rhombohedral TbOF
functional: r2SCAN
mean Bader basin volume (Tb): 13.5 Å³
mean Bader basin volume (O): 14.0 Å³
mean Bader basin volume (F): 12.4 Å³

C10H8FNO2S in P-1
functional: r2SCAN+rVV10
mean Bader basin volume (C): 10.2 Å³
mean Bader basin volume (H): 6.2 Å³
mean Bader basin volume (O): 18.2 Å³
mean Bader basin volume (N): 22.1 Å³
mean Bader basin volume (S): 6.7 Å³
mean Bader basin volume (F): 14.2 Å³

GaCr2Ti2S8 in Imm2
functional: r2SCAN
mean Bader basin volume (Ga): 12.9 Å³
mean Bader basin volume (Cr): 9.6 Å³
mean Bader basin volume (Ti): 9.2 Å³
mean Bader basin volume (S): 24.4 Å³

Rb4Cd2PbSn in Amm2
functional: r2SCAN
mean Bader basin volume (Rb): 34.8 Å³
mean Bader basin volume (Cd): 41.9 Å³
mean Bader basin volume (Pb): 59.2 Å³
mean Bader basin volume (Sn): 58.1 Å³

TlBiHg2Br4 in Cm
functional: r2SCAN+rVV10
mean Bader basin volume (Tl): 31.7 Å³
mean Bader basin volume (Bi): 22.4 Å³
mean Bader basin volume (Hg): 32.7 Å³
mean Bader basin volume (Br): 36.2 Å³

ZnGa5Al4 in C2/m
functional: r2SCAN
mean Bader basin volume (Zn): 18.1 Å³
mean Bader basin volume (Ga): 21.0 Å³
mean Bader basin volume (Al): 13.7 Å³

CaZnAl2 in Cmcm
functional: r2SCAN
mean Bader basin volume (Ca): 14.3 Å³
mean Bader basin volume (Zn): 25.9 Å³
mean Bader basin volume (Al): 20.5 Å³

K3CeF8 in Pm-3m
functional: r2SCAN
mean Bader basin volume (K): 18.7 Å³
mean Bader basin volume (Ce): 14.8 Å³
mean Bader basin volume (F): 16.1 Å³